Formula & Method & Remark & Result \\
\hline
film of Pa3̄ PdAs₂(100) on P4/nmm LaOF(100) & r2SCAN+rVV10 & this method failed a lab check: work of separation & ideal work of separation (W_sep) 0.781 J m-2 \\
film of Fm3̄m Ir(100) on I4mm BaSrTi₂O₆(110) [perovskite (100)] & r2SCAN+rVV10 & - & shortest nearest-neighbour distance across the interface 2.04 Å; interface dipole potential step ΔV 1.17 eV \\